Q: What does PBEsol + Landauer transport give for O impurity on an interstitial site at the 35.4° Σ27 (1 -4 1)/(-11 -4 5) asymmetric boundary in bcc Mo (stability rank 2 (of 87 sites, from the most stable down) by ML interatomic potential, 0.79 solute atoms per nm² of area) (remark: the same calculation in r2SCAN missed its lab check on pure metals' clean boundaries; the solute changed the boundary's structure)?
A: The solute-induced increase in specific grain boundary resistance is 0.054 fΩ m², the specific resistance is 0.963 fΩ m², the average reflection probability R for electrons incident from the (1 -4 1) grain is 55.1 %, the average reflection probability R for electrons incident from the (-11 -4 5) grain is 54.5 % and the area-normalised Landauer conductance, G/A is 0.5693 ×10¹⁵ S/m².

Task: estimate the LAK on r2SCAN geometries result for a Ga atom (bonded to 5 O at 1.85 to 2.05 Å) in InGaZnO4 with an amorphous structure (quenched sample no. 7, free of defects) (remark: such values missed their lab check; a learned potential made the glass).
Answer: C_Q (e²qQ/h) of ⁷¹Ga 16.4 MHz

Task: estimate the r2SCAN+rVV10 result for the reaction OH* + phenol → OPh* + H2O on amorphous SiO2 with 4.1×10¹⁴ OH/cm² (1.45 nm² surface unit cell) (remark: not checked against measurements; one patch of a glass that a learned potential made; the slab has a lower form).
Answer: reaction energy with the products still adsorbed, referenced to the separated reactants -0.69 eV, reaction energy from the separated reactants to the separated products -0.10 eV and by-product desorption energy 0.59 eV

Q: What does a collision-limit estimate on ωB97M(2)//PBE0-D3(BJ) give for the gas-phase reaction GeMe2(NMe2)2 → GeMe(NMe2)2 + Me (remark: not checked against measurements)?
A: The log10 of an upper bound on the high-pressure rate constant in s⁻¹ at 200 °C is -17.5, the log10 of an upper bound on the high-pressure rate constant in s⁻¹ at 300 °C is -11.2 and the log10 of an upper bound on the high-pressure rate constant in s⁻¹ at 400 °C is -6.7.

Q: What does r2SCAN meta-GGA give for Mg_Ti in anatase TiO2 (most favourable atomic arrangement for each defect charge) (remark: not checked against measurements)?
A: The trace of the relaxation volume tensor for q = -2, E_F at the VBM is 2.6 Å^3, the relaxation volume (charge state -2, electron reservoir at the CBM) is 3.7 Å^3, the ∂E^f/∂ε_biax, (001) plane, tensile ε > 0, q = -2, E_F = VBM is -152 meV/% and the strain derivative of the defect formation energy under uniaxial tension along [100], charge state -2, Fermi level at the VBM is -62 meV/%.

Q: What does PBEsol (partly with r2SCAN force constants) + T-matrix give for Nb_C in diamond (C) (q = -1, spin state 2S = 2) (remark: not checked against measurements; leaves out scattering by the defect's spin or reorientation; from a small supercell, whose images affect the defect strongly)?
A: The resonance frequency for phonon scattering is 4.7 THz.

Q: What does PBEsol ΔSCF on HSE06 geometries give for an O atom (bonded to 3 Hf at 2.01 to 2.13 Å; 0.1 Å from the defect's centre; 4.3 Å into the amorphous HfO2 from the interface) at an O vacancy (charge +2; 4.2 Å into the amorphous HfO2 from the interface) in a stack of HfO2/Si(001) (remark: atoms' shifts narrowly missed their lab check; one small model of the interface; includes a wider rearrangement of the stack; atoms move off their sites; the defect has rebonded away from its first site; not converged with the cell's size)?
A: The O 1s binding energy shift relative to the average inside the defect-free amorphous HfO2 is 0.73 eV, the O 1s binding energy shift due to initial-state effects, relative to the line averaged over the interior of the amorphous HfO2 before the defect is introduced is 0.75 eV and the O 1s binding energy shift arising from final-state effects, relative to the average line inside the amorphous HfO2 in the absence of the defect is -0.02 eV.

Q: What does r2SCAN meta-GGA give for interstitial hydrogen in an m-HfO2(010) stack contacted on both sides by Pt(111) electrodes (at a depth of 3.8 Å into the electrode from interface 1, 9.4×10¹³ cm⁻²) (remark: one site in one model; only metastable here; only its sign was checked against measurements)?
A: The ΔΦ_e, positive for increasing effective work function is 0.02 eV.

Q: What does r2SCAN meta-GGA give for Li_i diffusion in 3C-SiC in F-43m (path: the lowest for long-range travel, charge +1) (remark: not checked against measurements)?
A: The migration barrier at a hydrostatic volumetric strain of -1.5% is 2.058 eV, the migration barrier at a hydrostatic volumetric strain of +1.5% is 1.989 eV, the diffusion barrier with -2% equibiaxial strain applied in the (001) plane (most favourable orientation) is 2.075 eV, the diffusion barrier with +2% equibiaxial strain applied in the (001) plane (most favourable orientation) is 1.951 eV, the E_m under [110] uniaxial stress at -1% strain (most favourable orientation) is 2.008 eV and the E_m under [110] uniaxial stress at +1% strain (most favourable orientation) is 1.977 eV.

Task: estimate the r2SCAN ΔSCF on r2SCAN+rVV10 geometries result for a C atom (bonded to 3 H and N; one of 2 alike) of intact adsorbed 1,3-dimethylimidazol-2-ylidene on Ru(0001) surface with a 1/4 ML p(2×2) oxygen adlayer in hcp hollow sites (coverage = 0.99/nm2) (remark: its lab check passed, but had no case like this; a bond of the surface opens).
Answer: C 1s binding energy (referenced to the Fermi level, calibrated to one measured line) 286.22 eV

Task: estimate the scalar-relativistic ωB97M-V result for a neutral H atom interacting with a neutral Zn atom in vacuum (lowest-energy state found, with respect to the isolated atoms) (remark: not checked against measurements).
Answer: E_int at R = 0.05 Å 5920.8 eV, E_int at R = 0.07 Å 3725.5 eV, E_int at R = 0.1 Å 2193.7 eV, E_int at R = 0.125 Å 1540.1 eV, E_int at R = 0.15 Å 1132.6 eV and E_int at R = 0.2 Å 660.2 eV

Q: What does HSE06 on r2SCAN+rVV10 geometries give for GaN:B (4.17 cat%), layered hexagonal structure with the layers fixed flat (+1% biaxial strain relative to the wurtzite phase's (0001) plane, one Ga46B2N48 SQS cell) (remark: this method missed its lab check)?
A: The calculated band-gap energy (counting any defect levels) is 3.28 eV.

Q: What does HSE06 on r2SCAN geometries give for an In atom (bonded to 5 O; to 6 O without the defect; 3.77 Å from the defect) at an O vacancy holding one H (charge -1; as H on metal; the missing O was bonded to 1 In and 2 Zn; nearest metals Zn at 1.9 Å, Zn at 2.2 Å, In at 2.4 Å, In at 2.8 Å and Zn at 3.1 Å) in amorphous In-Ga-Zn oxide (In:Ga:Zn = 2:1:3) (remark: such values missed their lab check, which had only other elements; a learned potential made the glass; it may ionize in a larger cell; metals trap two of the electrons, and in HSE06 such forms are almost never as stable as charge +1)?
A: The C_Q(¹¹⁵In) is -224 MHz.

Q: What does HSE06 hybrid DFT give for a nearest-neighbor Va_Si–Sb_Si pair in Si (charge -2, spin 1/2, about D3d symmetry, nucleus: Si with 3 Si at 2.34 to 2.39 Å and 1 Sb at 2.82 Å, with the most spin, mean of 6 alike) (remark: probably depends on the cell's size; sensitive to the k-mesh; rough, as it's sensitive to the k-mesh; the isotropic part lacks core polarization)?
A: The ²⁹Si Fermi contact term is -49.1 MHz and the anisotropic ²⁹Si hyperfine constant b (A∥ = a + 2b) is -6.57 MHz.

Q: What does LDA on r2SCAN+rVV10 geometries give for a free-standing α-Al2O3(01-12) thin film (corundum, R-3c, 8 cation layers) (1 O replaced with 1 NH per face per 24 Å² surface unit cell, indices based on a 4.8 × 4.8 × 13.0 Å unit cell) (remark: not checked against measurements)?
A: The surface formation energy (mean of both faces, relative to the crystal and free NH3 and H2O at 0 K) is 2.74 J/m², the energy relative to the bulk α (corundum, R-3c) phase and free NH3 and H2O at 0 K is 518.9 meV per cation and the reaction energy ΔE per replacement of O with NH on the pristine film, consuming NH3 and releasing H2O (negative if favourable) is 1.066 eV.

Task: estimate the r2SCAN meta-GGA result for Co at the Σ3 (111)[1-10] symmetric tilt grain boundary (coherent twin) in fcc Cu (1.51 solute atoms per nm²) (remark: this method missed its lab check; the solute's site lies off the boundary plane).
Answer: segregation energy at the most stable site, relative to the most stable site in bulk Cu (negative = bound) 0.01 eV

Task: estimate the HSE06 hybrid DFT result for a nearest-neighbor Va_Si–F_O pair in hafnon (HfSiO4) (most favourable atomic arrangement for each defect charge) (remark: not checked against measurements).
Answer: trace of the relaxation volume tensor for q = -3, E_F at the VBM 10.1 Å^3, relaxation volume (charge state -3, electron reservoir at the CBM) -1.7 Å^3, ∂E^f/∂ε_biax, (001) plane, tensile ε > 0, q = -3, E_F = VBM -127 meV/%, strain derivative of the defect formation energy for uniaxial stress along [100] (tensile strain positive), charge state -3, E_F at the VBM, minimum over defect orientations -71 meV/% and max ∂E_form/∂ε for [100] uniaxial stress, tension positive, maximum taken over orientations, charge state q = -3, ε_F = VBM -50 meV/%

Q: What does transition-state theory on rev-vdW-DF2//r2SCAN+rVV10 (no better than guessing on published processes) give for the initial uptake of tricarbonyl(trimethylenemethane)ruthenium after the inhibitor trimethoxy(propyl)silane (100 Pa; a full layer wherever it stays) on bare W(110) versus amorphous SiO2 with 4.1 OH per nm² (precursor at 10 Pa) (remark: this method missed its lab check on sticking probabilities; first steps on ideal surfaces, not a film's selectivity; one patch of a glass that a learned potential made; the reference surface relaxed to a lower form; the slab has a lower form; this approach missed its lab check on selectivity)?
A: The base-10 logarithm of the uptake rate on W(110) relative to SiO2 at 150 °C is -12.7.

Q: What does rev-vdW-DF2 give for a (310)-oriented AlCu surface in C2/m (outer planes as cut: Al/Cu/Cu/Al2 at depths of 0.0/0.2/0.5/0.9 Å, axes: 12.1 × 4.1 × 6.9 Å) (remark: not checked against measurements)?
A: The work function is 4.41 eV.

Task: estimate the r2SCAN+rVV10 result for TiCl4 adsorbed on a full inhibitor layer of acetic acid (bound by AcOH + NH2* → C2H3O2* + NH3; 4.3 per nm²) on amorphous Si3N4 surface with 4.3 NH2 nm⁻² and 4.3 NH nm⁻² (1.16 nm² surface unit cell) (remark: not checked against measurements; one patch of a glass that a learned potential made; the slab has a lower form).
Answer: molecular adsorption energy, E(surface + molecule) − E(surface) − E(molecule) -1.09 eV

Task: estimate the r2SCAN meta-GGA result for B replacing Si at the Σ5 (310) symmetric tilt boundary about [001] in fluorite-structured CoSi2 (areal solute density 1/0.89 nm⁻²) (remark: not checked against measurements; the host has moments that may be an artifact; the fracture surfaces are metastable).
Answer: Rice-Wang embrittlement energy per solute atom, signed negative for embrittlers and positive for cohesion enhancers, solute at its lowest-energy site on either fracture surface 0.21 eV, ΔW_sep (solute at its lowest-energy fracture-surface site) 0.04 J/m² and solute segregation energy to the free surface of CoSi2, substitutional bulk reference, most favourable site on either fracture surface (negative favours segregation) -1.78 eV

Q: What does r2SCAN meta-GGA give for Al_i in AlRu in Pm-3m (one host Ru atom pushed out of its lattice position) (remark: may depend on the cell's size)?
A: The ΔV_rel, 216-site supercell is 26.4 Å^3, the minimum interatomic distance between the defect atom and Ru is 2.23 angstrom and the Bader charge of the Al defect atom is 1.64 e.

Q: What does rev-vdW-DF2 give for Ni(111) with adsorbed NiI?
A: The net Bader charge of the adsorbate is -0.04 e, the adsorption-induced work function shift Δφ for a surface area of 0.85 nm² per adsorbate is -0.54 eV and the maximum harmonic vibrational wavenumber of the adsorbate is 205 1/cm.

Task: estimate the DFT-LDA result for an antiparallel bilayer of WSi2N4 in AbBcBbA BaAcAaB stacking (bottom-up stacking notation, uppercase anions) (remark: not checked against measurements).
Answer: d_int (distance between the layers' facing atomic planes) 2.850 angstrom, interlayer C-mode frequency (rigid-layer approximation) 21.3 1/cm and rigid-layer breathing mode frequency 26.6 1/cm

Task: estimate the r2SCAN+rVV10 result for tricarbonyl(trimethylenemethane)ruthenium adsorbed on a full inhibitor layer of butylphosphonic acid (bound by BuPO3H2 + OH* → PC4H10O3* + H2O; 5.6 per nm²) on Cu2O(100) model of the Cu native oxide, with 5.6 bridging OH sites per nm² (1.43 nm² surface unit cell) (remark: not checked against measurements).
Answer: molecular adsorption energy, E(surface + molecule) − E(surface) − E(molecule) -0.37 eV

Task: estimate the ωB97M-V/SMD//B3LYP-D4 with 12 explicit outer waters result for In(C4H4O5)(H2O)3⁺ (aq) (octahedral, singlet, ligand bound by 1 alcohol OH and 2 carboxyl O, protonated at coordinated alcohol O; ligand, in any protonation state: L-malate).
Answer: total intrinsic atomic orbital (IAO) charge on the outer waters 0.48 e

Q: What does harmonic transition-state theory on optB88-vdW//rev-vdW-DF2 give for bond scission in SiCl2I2* yielding SiClI2* + Cl* on hexagonal MoSi2(10-11) terminated by Si atoms (remark: the same calculation in rev-vdW-DF2 missed its lab check on barriers; the surface itself rearranges; an earlier saddle may be higher)?
A: The log10 of the reverse rate constant in s⁻¹ at 300 °C, per site at unit coverages is -0.3.

Task: estimate the rev-vdW-DF2 result for the surface reaction TiI4(ad) → TiI3(ad) + I(ad) on the Si termination of C54-TiSi2(111) in the presence of 17.6 preadsorbed Ti atoms per nm² (1.36 nm² surface supercell).
Answer: r(Ti···I) of the scissile bond in the transition structure 3.94 angstrom, ν‡ (magnitude of the imaginary frequency, fixed slab) 26 1/cm and E_ZPE(TS) − E_ZPE(IS) -0.01 eV

Task: estimate the HISS result for substitutional F at the O site in a-InGaZnO with In:Ga:Zn = 2:1:1 (O site, d(O–Zn) = 1.91, 1.95 Å and d(O–In) = 2.18, 2.28 Å in the pristine structure) (remark: a learned potential made the glass; not checked against measurements; one site in one model; includes a lasting rearrangement of the glass).
Answer: trap depth E_c − E_t (−1/+1) -0.85 eV

Q: What does HISS give for N_i in monoclinic HfO2 in P2_1/c (total magnetic moment 0 μB for q = +1 and 1 μB for q = 0, metastable configuration at q = +1) (remark: this method missed its lab check)?
A: The trap level E_t − E_v (0/+1) is 2.94 eV and the donor ionization energy (0/+1) is 3.64 eV.

Task: estimate the HSE06 on r2SCAN geometries result for an O atom (bonded to 4 In at 2.10 to 2.31 Å) in In-Ga-Zn oxide (amorphous, 2:3:1 metal atomic ratio) (quenched sample no. 2, free of defects) (remark: such values missed their lab check; a learned potential made the glass; the sign means little, as η is near 1).
Answer: ¹⁷O quadrupolar coupling constant C_Q -2.54 MHz

Q: What does LAK on r2SCAN geometries give for an O atom (bonded to 3 In and 1 Zn at 2.08 to 2.27 Å) in amorphous In-Zn oxide (In:Zn = 5:1) (defect-free, quenched sample 2) (remark: such values missed their lab check; a learned potential made the glass)?
A: The ¹⁷O quadrupolar coupling constant C_Q is -1.88 MHz.